Computed values

clean (001) face of HfO$_{2}$ in the monoclinic phase, Cl atom (bonded to 2 Hf of the surface; Cl-surface Hf 2.51 to 2.79 Å) of reacted Si2Cl6 (split into Cl4Si2 (on O) and 2 × Cl (on Hf)), coverage = 0.95/nm2 by r2SCAN ΔSCF on r2SCAN+rVV10 geometries (remark: not checked against measurements; the surface is metastable, as it has a lower form; other products may be lower) -> core-level Cl 2p3/2 binding-energy shift (relative to Cl bonded to Si in gaseous Si2Cl6) -1.57 eV, initial-state part of the Cl 2p3/2 shift (relative to Cl bonded to Si in gaseous Si2Cl6) -0.17 eV, final-state (screening) part of the Cl 2p3/2 shift (relative to Cl bonded to Si in gaseous Si2Cl6) -1.40 eV